Calculated properties

r²SCAN+rVV10 gives B at an interstitial site in 2H-MoS2 a Q_Bader(B), q = +3 of 1.34 e, a Q_Bader(B), q = +2 of 1.30 e, a Q_Bader(B), q = +1 of 1.25 e, a Q_Bader(B), q = -1 of 0.40 e and a Q_Bader(B), q = -2 of 0.29 e.
r2SCAN gives B on Y's site in YAl3N4 (space group Cm) (an ordered alloy) a Q_Bader(B), q = +2 of 2.17 e and a Q_Bader(B), q = 0 of 2.23 e.
r2SCAN gives B on Ga's site in ZnInGaO4 (space group R3m) a Q_Bader(B), q = +2 of 2.43 e and a Q_Bader(B), q = 0 of 2.41 e.
r2SCAN gives B at an interstitial site in t-ZrO2 a Q_Bader(B), q = +3 of 2.42 e and a Q_Bader(B), q = -1 of 0.48 e.
r2SCAN predicts that B at the P position in zinc-blende AlP has a Q_Bader(B), q = -1 of -2.66 e and a Q_Bader(B), q = -2 of -3.07 e.
r2SCAN predicts that B on Ti's site in cubic SrTiO3 (space group Pm-3m) has a Q_Bader(B), q = +3 of 2.41 e and a Q_Bader(B), q = -1 of 2.40 e.
r²SCAN+rVV10 gives B at the Te position in rhombohedral Bi2Te3 (space group R-3m, rhombohedral) (on the 6c site with 3 Bi + 2 Te neighbours at a mean 3.36 Å) a Q_Bader(B), q = +3 of -0.11 e, a Q_Bader(B), q = -1 of -0.10 e and a Q_Bader(B), q = -2 of -0.58 e.
r2SCAN predicts that B on Mg's site in MgO (space group Fm-3m) has a Q_Bader(B), q = +1 of 2.40 e, a Q_Bader(B), q = 0 of 1.66 e and a Q_Bader(B), q = -1 of 0.80 e.
r²SCAN+rVV10 predicts that B at the As position in monoclinic As2Se3 (space group C2/m, monoclinic) (on the 4i site with 6 Se neighbours at a mean 2.69 Å) has a Q_Bader(B), q = 0 of 0.78 e and a Q_Bader(B), q = -2 of 0.74 e.
r2SCAN predicts that B at an interstitial site in rutile MgF2 (space group P4_2/mnm, tetragonal) has a Q_Bader(B), q = +3 of 2.53 e, a Q_Bader(B), q = +2 of 1.75 e, a Q_Bader(B), q = +1 of 1.02 e, a Q_Bader(B), q = 0 of 0.13 e and a Q_Bader(B), q = -1 of -0.62 e.
r²SCAN+rVV10 gives a neutral B atom on Si's site in H-covered 4H-SiC(0001) (0.98 nm² cell) a Bader charge of the B atom (in the top atomic layer) of 1.79 e, a Bader charge of the B atom (in the third atomic layer) of 1.77 e, a Bader charge of the B atom (in the fifth atomic layer) of 1.73 e and a Bader charge of the B atom (in the top atomic layer, without that site's H) of 1.92 e.
r²SCAN+rVV10 predicts that B at an interstitial site in wurtzite CdSe (space group P6_3mc, hexagonal) has a Q_Bader(B), q = +3 of 0.87 e, a Q_Bader(B), q = +1 of 0.57 e and a Q_Bader(B), q = 0 of 0.26 e.
r2SCAN predicts that interstitial B in tetragonal BaTiO3 (space group P4mm) (remark: the perfect host is probably unstable at 0 K) has a Q_Bader(B), q = +3 of 2.36 e.
r2SCAN predicts that B at the O position in cubic Cu2O (space group Pn-3m, cubic) has a Q_Bader(B), q = +1 of 0.87 e, a Q_Bader(B), q = 0 of 0.85 e and a Q_Bader(B), q = -1 of 0.80 e.
PBEsol predicts that interstitial B in a stack of monoclinic HfO2(001) between Ti3AlC(001) electrodes (in the electrode's outer plane at interface 1, 7.5×10¹³ per cm²) (remark: one site in one model) has a charge state of the B atom by Bader charge partitioning of -2.40 e.
r2SCAN gives B at an interstitial site in hexagonal GaN a Q_Bader(B), q = +3 of 2.20 e, a Q_Bader(B), q = +1 of 0.91 e, a Q_Bader(B), q = 0 of 0.55 e and a Q_Bader(B), q = -1 of 0.38 e.
r²SCAN+rVV10 gives B at an interstitial site in cubic GaSb a Q_Bader(B), q = -1 of -0.64 e.
r2SCAN predicts that B at the Te position in α-TeO2 (remark: this charge state isn't settled) has a Q_Bader(B), q = +1 of 2.42 e, a Q_Bader(B), q = -1 of 2.43 e and a Q_Bader(B), q = -3 of 2.42 e.
r2SCAN gives B at an interstitial site in zinc-blende AlAs a Q_Bader(B), q = +1 of -0.60 e, a Q_Bader(B), q = 0 of -1.04 e and a Q_Bader(B), q = -1 of -1.56 e.
r2SCAN gives B at the Ge position in rutile GeO2 (space group P4_2/mnm, tetragonal) (remark: this charge state isn't settled) a Q_Bader(B), q = +3 of 2.44 e, a Q_Bader(B), q = +2 of 2.45 e and a Q_Bader(B), q = -1 of 2.44 e.
r2SCAN predicts that B at the Sn position in rutile SnO2 (space group P4_2/mnm, tetragonal) has a Q_Bader(B), q = +3 of 2.42 e, a Q_Bader(B), q = +2 of 2.43 e and a Q_Bader(B), q = -1 of 2.43 e.
r2SCAN gives B at the N position in monoclinic ordered Sc0.125Al0.875N (space group Cm, monoclinic) (an ordered alloy, on the 2a site with 4 Al neighbours at a mean 1.94 Å) a Q_Bader(B), q = +4 of 0.77 e, a Q_Bader(B), q = +3 of -0.08 e, a Q_Bader(B), q = +1 of -1.79 e, a Q_Bader(B), q = 0 of -2.35 e, a Q_Bader(B), q = -1 of -2.89 e and a Q_Bader(B), q = -2 of -3.41 e.
r2SCAN predicts that B on Sc's site in cubic Sc2O3 (space group Ia-3) (on the 24d site with 6 O neighbours at a mean 2.12 Å) has a Q_Bader(B), q = +4 of 2.40 e, a Q_Bader(B), q = +3 of 2.41 e, a Q_Bader(B), q = 0 of 2.41 e and a Q_Bader(B), q = -2 of 1.16 e.
r²SCAN+rVV10 gives a neutral B atom on Ga's site in GaN(0001)-2×2, N adatom structure, H-covered (1.05 nm² cell) a Bader charge of the B atom (in the top atomic layer (a covered site)) of 2.14 e, a Bader charge of the B atom (in the third atomic layer) of 2.21 e and a Bader charge of the B atom (in the fifth atomic layer) of 2.20 e.